First-principles data

Formula; Symmetry; Functional; Result
Ti₂Ni; I4/mcm; DFT-r2SCAN; "largest local moment 0.04 μ_B; μ_0M_s 0.03 T; absolute spin polarisation at the Fermi level 3 %; magnetic energy difference ΔE = E_other − E_FM (lowest-energy other order) 0.0 meV per magnetic atom"
Li₆Mn₅O₁₂; C2/m; r²SCAN+U; "largest local moment 3.31 μ_B; μ_0M_s 0.00 T; magnetic energy difference ΔE = E_other − E_FM (lowest-energy other order) -22.4 meV per magnetic atom"
diaspore-type Fe(OH)F; -; r²SCAN+U; "largest local moment 3.48 μ_B; μ_0M_s 0.00 T; magnetic energy difference ΔE = E_other − E_FM (lowest-energy other order) -8 meV per magnetic atom"
RbCuFeF₇; C2; r²SCAN+U; "largest local moment 3.96 μ_B; μ_0M_s 0.00 T; magnetic energy difference ΔE = E_other − E_FM (lowest-energy other order) -1 meV per magnetic atom"